tetragonal Cu3Ba2YO6(101) [P4/mmm], 11.1 Å thick film by r2SCAN → work function 3.62 eV
vanadium(III) oxide chloride (VOCl), 2D sheet by PBE → work function 5.26 eV